Simulation summary

Task: estimate the vdW-DF-C09 result for TiSiN2O (Cc, #9) (pressurized to 8 GPa) (remark: doubtful).
Answer: directional harmonic mean hole mass ⟨1/m_h*⟩⁻¹ 1.799 m_e

Task: estimate the revTPSS result for GeSiO4 (Cc) (+2% biaxial strain in the (100) plane, other dimensions held) (remark: doubtful).
Answer: directional harmonic mean hole mass ⟨1/m_h*⟩⁻¹ 5.308 m_e